Simulation summary

crystal	space group	system	theory	result
beta-Si3N4	P63/m	+2.25% shear strain between [0001] and [11-20]	r2SCAN+D4	elastic strain energy 1.794 meV/atom; shearing stress 2.458 GPa
S2 Sb2 Se1	R-3m, No. 166	-0.75% biaxial strain in the (0001) plane	PET-MAD-S 1.6+D3(BJ) (machine-learned potential)	elastic strain energy 0.664 meV/atom; mean in-plane normal stress in the tension-positive convention -0.573 GPa
Ba2 Hf1 S4	I4/mmm, No. 139	-2.25% biaxial strain in the (001) plane, other dimensions held	r²SCAN	elastic strain energy 14.70 meV/atom; mean in-plane normal stress in the tension-positive convention -4.034 GPa
Cu1 Hf1 Pd1 Pt1	I-4m2, No. 119	+2.4% biaxial strain in the (001) plane	MACE-MPA-0 (machine-learned potential)	elastic strain energy 10.40 meV/atom; mean in-plane normal stress in the tension-positive convention 4.091 GPa
Ac1 Cs1 F4	P4/mmm, No. 123	+3% uniaxial strain along [001], other dimensions held	rSCAN	elastic strain energy 3.524 meV/atom; uniaxial stress (+ tensile, − compressive) 2.213 GPa
Ce2 N2 Se1	P-3m1, No. 164	-3% biaxial strain in the (0001) plane, other dimensions held	PET-OMat-S (machine-learned potential)	elastic strain energy 29.09 meV/atom; mean in-plane normal stress in the tension-positive convention -8.983 GPa
Hf1 Se3	P21/m, No. 11	-1.5% biaxial strain in the (001) plane, other dimensions held	r2SCAN+D3(BJ)	elastic strain energy 4.858 meV/atom; mean in-plane normal stress in the tension-positive convention -2.273 GPa
Br6 Ir1 Li1 Rb2	P-3m1, No. 164	-2.4% biaxial strain in the (11-20) plane	r²SCAN	elastic strain energy 3.247 meV/atom; mean in-plane normal stress in the tension-positive convention -0.746 GPa
Cd1 Hf1 N2	R-3m, No. 166	+1.6% biaxial strain in the (0001) plane	LDA	elastic strain energy 8.273 meV/atom; mean in-plane normal stress in the tension-positive convention 7.040 GPa
Mg2 Pd3 Sb1	P-3m1, No. 164	+2.4% biaxial strain in the (0001) plane	PET-MAD-S 1.6 (machine-learned potential)	elastic strain energy 10.56 meV/atom; mean in-plane normal stress in the tension-positive convention 4.095 GPa
Al6 As3 Ga1 P4	R3m, No. 160	-1% biaxial strain in the (11-20) plane	PBEsol	elastic strain energy 2.201 meV/atom; mean in-plane normal stress in the tension-positive convention -1.657 GPa
As4 Ga2 In5 Sb3	R3m, No. 160	-2.4% uniaxial strain along [0001]	r2SCAN+D3(BJ)	elastic strain energy 4.992 meV/atom; uniaxial stress (+ tensile, − compressive) -2.265 GPa